According to GGA-PBEsol, an isolated Cu adatom on 1 ML pseudomorphic Ni/Cu(111) (remark: the added element's arrangement is assumed) has a shortest distance to an Ni atom at the transition state of the lowest-barrier hop of 2.27 Å, an adatom height at the transition state of the easiest hop, relative to the clean surface's outermost atom of 1.74 Å, a net atomic charge from Bader analysis at the saddle of the easiest hop of 0.10 e and an absolute value of the Hirshfeld-projected spin moment on the adatom, easiest-hop TS of 0.03 Bohr magnetons.

At the RPBE level, a single H atom adsorbed on Ni(111) shows a d_min(adatom–Ni) at the lowest-energy adsorption site of 1.72 Å, an adatom height at the lowest-energy site, relative to the outermost atom of the clean surface of 0.94 Å, a Bader charge q in the most favorable site of -0.28 e, a Hirshfeld spin moment (absolute value) of the adsorbed atom at its global-minimum adsorption site of 0.00 Bohr magnetons and a hcp-site energy referenced to the fcc site of 0.018 eV.

According to r2SCAN+rVV10, a Ni adatom on bare NiAl(110) has a d_min(adatom–Ni) at the lowest-energy adsorption site of 2.27 Å, an adatom height at the lowest-energy site, relative to the outermost atom of the clean surface of 1.38 Å, a Bader charge q in the most favorable site of -0.71 e and a Hirshfeld spin moment (absolute value) of the adsorbed atom at its global-minimum adsorption site of 0.48 Bohr magnetons.

At the RPBE level, a single Ni adatom on a pseudomorphic Ni monolayer on Co(0001) (remark: the added element's arrangement is assumed) shows a shortest distance to an Ni atom at the transition state of the lowest-barrier hop of 2.29 Å, an adatom height at the transition state of the easiest hop, relative to the clean surface's outermost atom of 1.82 Å, a net atomic charge from Bader analysis at the saddle of the easiest hop of 0.04 e and an absolute value of the Hirshfeld-projected spin moment on the adatom, easiest-hop TS of 0.85 Bohr magnetons.